DFT results

Compound	Symmetry	Case	Functional	Remark	Result
W3Mo3Te8	R3	(2-1-13) face	r2SCAN+rVV10	-	surface formation energy 0.58 J/m2
KMo2O5	C2/m	-	r2SCAN meta-GGA	-	bulk modulus K 110 GPa
CuInZrSe3	Cmcm	(010) face, same orientation, cut at a different position	r2SCAN+rVV10	may be polar	surface formation energy 0.51 J/m2
HfTi5N5	C2/m	-	r2SCAN meta-GGA	-	ρ_calc 6.84 g cm⁻³; E_compound − E_competing phases 36 meV per atom; E_coh 6.69 eV atom⁻¹; electronic density of states at the Fermi level N(EF) 0.50 per eV per atom
ZnBe3Se4	Pmn2_1	-	r2SCAN+rVV10	-	volume 18.3 Å³ per atom
Ca11Pd2Ge17O48	P1	-	HSE06 hybrid DFT	-	theoretical Eg (with SOC) 3.47 eV; ρ_calc 4.86 g cm⁻³; E_compound − E_competing phases 29 meV per atom
CsBa2AgHg2Te2Se2F2	Cm	-	r2SCAN meta-GGA	-	ρ_calc 6.39 g cm⁻³; E_compound − E_competing phases 26 meV per atom; E_coh 3.38 eV atom⁻¹
Ba2PdGaSi2	Pmm2	-	optB88-vdW	-	volume 26.6 Å³ per atom
KPtGa2	P21/c	-	r2SCAN+rVV10	-	bulk modulus K 43 GPa
Bi14O20(SO4)	Cm	-	HSE06 hybrid DFT	-	ΔEf -1.18 eV atom⁻¹
B82-Zr2Al	-	O_{i} defect	r2SCAN meta-GGA	in a cell of 18 atoms	binding energy (BE) of one additional O atom 4.55 eV; excess volume of the cell with one added O atom over the pristine cell 3.0 Å³
FeAl2Si	P6_3/mmc	(11-20) face, ISPIN = 1	r2SCAN meta-GGA	-	surface formation energy 1.48 J/m2
MgPt3	I4/mmm	(112) face	r2SCAN+rVV10	-	surface formation energy 2.10 J/m2
Ti4Sn2C3	R-3m	-	r2SCAN meta-GGA	-	volume 13.9 Å³ per atom
Zn7In5N8	P3m1	-	r2SCAN meta-GGA	-	ΔEf -0.01 eV atom⁻¹
V3Ag	P4/nmm	-	r2SCAN meta-GGA	-	net spin moment 0.00 Bohr magnetons per atom